intermetallic Y3Rh2AgIn3 in No. 189, lead on the indium site (Pb_In), 16.7% Pb by DFT-PBEsol -> density of states within about 0.4 eV of the Fermi level 0.571 states/eV per atom
barium titanium nickel phosphide BaTiNiP2 in No. 119, neutral titanium-on-nickel antisite (Ti_Ni), 25-atom cell, from the pure elements by TPSS (remark: doubtful: it includes the strain energy of another functional's geometry) -> defect formation energy 0.30 eV
intermetallic Ti6PdAu in No. 200, neutral vacant palladium site (Va_Pd), 32-atom cell by DFT-r2SCAN -> mean outward shift of the defect site's first shell of neighbours 0.049 Å, largest shift of a host atom 0.053 Å
SrRh6Sb3As in No. 187, ruthenium on the rhodium site (Ru_Rh) (11-fold site), 1 in 18 by r2SCAN+rVV10 -> substitution energy 0.57 eV
Sr5CaO6 in C2/m by DFT-HSE06 -> calculated widest gap near the Fermi level 4.844 eV, calculated gap between filled and empty levels 4.844 eV
palladium cobalt nickel germanide PdCo2NiGe2 in No. 156, (11-20) slab, 8.0 Å film by DFT-PBEsol -> net moment 0.30 μB/atom
intermetallic Ca2Ir4ZnGa3 in No. 115, neutral vacant gallium site (Va_Ga) (4-fold site), 30-atom cell by HSE03 -> density of states within about 0.4 eV of the Fermi level 0.442 states/eV per atom
zirconium gallium tin carbide Zr4GaSnC2 in No. 187, neutral zirconium-on-gallium antisite (Zr_Ga), 32-atom cell by r2SCAN+SOC -> density of states within about 0.4 eV of the Fermi level 0.407 states/eV per atom